* AgGaSnSiP4 (space group I-4), (211) surface: r2SCAN meta-GGA (remark: may be polar) surface energy 0.88 J/m2
* AlSi4C4N (space group #160): r2SCAN meta-GGA shear modulus 181 GPa, Young's modulus 428 GPa
* NaCa2SbO (space group #123): G0W0 from r²SCAN (with r²SCAN's spin-orbit coupling added) computed least direct gap by G0W0 with spin-orbit coupling 1.78 eV, computed excess of the least direct gap over the band gap by G0W0 with spin-orbit coupling 0.00 eV
* PSe2 (space group #164): optB86b-vdW volume 21.4 Å³/atom
* WC (space group Fm-3m), (100) surface: GGA-PBEsol work function 4.57 eV; vs measured: WC (P-6m2): work function = 3.6 eV (Richardson value, A = 2.7 A/cm2K2, thermionic emission)
* strontium nickel hydride Sr8Ni7H24 (space group #139): r2SCAN meta-GGA volume 10.2 Å³/atom
* holmium tantalum fluoride HoTaF8 (space group #66): r2SCAN meta-GGA density 4.98 g/cm³, energy above competing phases 41 meV/atom
* Ca2SnGeTe4 (space group #74): r²SCAN+rVV10 bulk modulus 46 GPa
* calcium magnesium telluride Ca2MgTe3 (space group #10), (1 0 0) surface plane: r²SCAN+rVV10 surface energy 0.52 J/m2
* palladium vanadium oxide PdV4O9 (space group #85): r²SCAN+U net moment 0.00 μB/atom
* V5WSi2 (space group P-4m2): isotropic Eliashberg theory in PBEsol superconducting temperature by isotropic Eliashberg theory 23.4 K
* Te2Se (space group #14), (0 0 1) surface plane: r2SCAN meta-GGA surface energy 0.07 J/m2
* barium cadmium niobium oxide Ba2CdNbO6 (space group #225): r2SCAN meta-GGA (remark: the magnetic order is undecided) net moment 0.10 μB/atom
* gray antimony (Sb): HSE06 with spin-orbit coupling inversion energy by HSE06 (negative if inverted) -1.67 eV, band gap by HSE06 with spin-orbit coupling 0.00 eV, topological band gap by HSE06 0.00 eV
* AgCdVO4 (space group Pnma): r2SCAN meta-GGA net moment 0.00 μB/atom
* Zn2GeSiN4 (space group #82): r2SCAN meta-GGA density 5.53 g/cm³, energy above competing phases 10 meV/atom, cohesive energy 4.45 eV/atom
* Ca2CuNi2V3O12 (space group #14), temperature: 300: r²SCAN+U share of the heat-carrying phonons' scattering that is by four-phonon collisions at 300 K by the Boltzmann equation in r2SCAN+U 17.0 %, free path beyond which half of the heat is carried at 300 K by the Boltzmann equation in r2SCAN+U 11.9 nm
* Pt2TiO6 (space group P42/mnm): r²SCAN+U highest zone-centre line's slope with pressure 4.99 cm⁻¹ per GPa, highest zone-centre line's Grüneisen parameter 1.58, highest Raman-active line's slope with pressure 4.99 cm⁻¹ per GPa, least Grüneisen parameter of a zone-centre line above 50 cm⁻¹ -11.36, bulk modulus under hydrostatic pressure 253 GPa, highest vibration at Γ, without the longitudinal shift 799 cm⁻¹
* Na3Co3Ge4O14 (space group #8): HSE06 hybrid DFT computed least direct gap 4.70 eV
* Rb2Se2O7 (space group #15): r2SCAN meta-GGA shear modulus 10 GPa, Young's modulus 27 GPa
* mercury zinc gold oxide Hg3ZnAu8O16 (space group #5): r²SCAN+rVV10 volume 12.7 Å³/atom
* beryllium tungsten nitride BeWN2 (space group #186): HSE06 hybrid DFT computed least direct gap 2.02 eV
* zircon-type ScPO4 (space group #141), temperature: 300: r2SCAN meta-GGA lattice thermal conductivity along c at 300 K by the Boltzmann equation in r2SCAN 22.13 W/(m K)
* BeAl2SiO6 (space group Pnma): r2SCAN meta-GGA mass that the first step takes up from ice 4.8 %
* vanadium nickel gallium germanide V2Ni2Ga2Ge7 (space group #44): HSE06 hybrid DFT energy of formation -0.06 eV/atom
* palladium gold oxide Pd5Au2O8 (space group #2), (0 0 1) surface plane: r2SCAN meta-GGA work function 6.38 eV
* intermetallic Fe2CoIr (space group #225): r2SCAN meta-GGA energy of formation -0.19 eV/atom
* MgZn2Al3Sb3Te3 (space group #4): r²SCANh net moment 0.00 μB/atom
* K3As4OBr2Cl4F7 (space group P1): HSE06 hybrid DFT electronic permittivity 2.51, lowest optical vibration at Γ 20 cm⁻¹, highest vibration at Γ, with the longitudinal shift 797 cm⁻¹
* strontium mercury titanium oxide SrHg3Ti4O12 (space group #12): G0W0 with the Bethe-Salpeter equation (from r²SCAN) (remark: estimated for the indirect exciton, with the direct one at 2.79 eV) computed optical gap by G0W0 and the Bethe-Salpeter equation 2.57 eV
* intermetallic Zr5TiNi3 (space group #69): a learned potential, on a structure that the potential relaxed and DFT didn't volume by a learned potential, on a structure that it relaxed and DFT didn't 17.65 Å³ per atom, formation energy by a learned potential, on a structure that it relaxed and DFT didn't -0.272 eV per atom, energy above rivals by a learned potential, on a structure that it relaxed and DFT didn't 26 meV per atom
* Li4In7AlGe4Sb4 (space group R3m): r²SCAN+rVV10 with the gap of HSE06, with independent particles film's extinction coefficient k at 365 nm 2.60, film's refractive index n at 365 nm 4.05